{"formula": "RuAl", "sg": "Pm-3m", "case": "Mg on Al's site", "xc": "RPBE on r2SCAN geometries", "remark": "not checked against measurements", "solution energy (against bulk Mg and bulk Al) [eV]": 1.78}
{"formula": "amorphous SiO2 (densified)", "case": "one HF molecule, lowest-energy site in one cell, centered 2.47 Å from the nearest atom of the pristine glass, shortest contact H–O 1.57 Å", "xc": "r2SCAN+rVV10", "remark": "not checked against measurements; the glass is a bond-switching model", "solution energy (from the free gas, negative if bound) [eV]": -0.46, "zero-point correction to the solution energy [eV]": 0.09}
{"formula": "trigonal Al3Ni2", "sg": "P-3m1", "case": "O interstitial defect, most stable site, O next to 4 Al, host Ni displaced off the lattice sites, O taken from O2 gas", "xc": "r²SCAN", "remark": "not checked against measurements", "solution energy (without zero-point energy) [eV]": -2.58, "solution energy (with zero-point energy) [eV]": -2.56}
{"formula": "CuAl2", "sg": "I4/mcm", "case": "Ti on Cu's site, rich limits set by the pure elements or spontaneous vacancies, ignoring other compounds", "xc": "r²SCAN", "remark": "not checked against measurements", "solution energy (Cu-rich, Ti from bulk Ti) [eV]": 1.36, "solution energy (Al-rich, Ti from bulk Ti) [eV]": 0.88}
{"formula": "amorphous-phase HfO2", "case": "one H2O molecule, lowest-energy site in one cell, centered 2.1 Å from the nearest atom of the pristine glass, shortest contact H–O 1.33 Å", "xc": "PBE0-D3(BJ) on r2SCAN+rVV10 geometries", "remark": "not checked against measurements; a learned potential made the glass; for the intact gas, which may also react with the glass", "solution energy (from the free gas, negative if bound) [eV]": -0.32}
{"formula": "extra Li atom in low-density amorphous SiO2", "case": "in charge state +1, E_F = (E_VBM + E_CBM)/2, averaged over the most favourable site per cell", "xc": "HSE06 on r2SCAN geometries", "remark": "not checked against measurements; the glass is a bond-switching model", "solution energy (against a free Li atom) [eV]": -3.48}
{"formula": "orthorhombic nickel monosilicide (NiSi)", "sg": "Pnma", "case": "Ge replacing Si, rich limits from the elemental reference phases or the onset of spontaneous vacancy formation, neglecting secondary compound phases", "xc": "r²SCAN", "remark": "not checked against measurements", "solution energy (Ni-rich, Ge from bulk Ge) [eV]": -0.43, "solution energy (Si-rich, Ge from bulk Ge) [eV]": 0.52}
{"formula": "WSi2", "sg": "I4/mmm", "case": "Pt on W's site, rich limits set by the pure elements or spontaneous vacancies, ignoring other compounds", "xc": "PBEsol on r2SCAN geometries", "remark": "not checked against measurements; may not be converged with the cell's size", "solution energy (W-rich, Pt from bulk Pt) [eV]": 1.91, "solution energy (Si-rich, Pt from bulk Pt) [eV]": 0.57}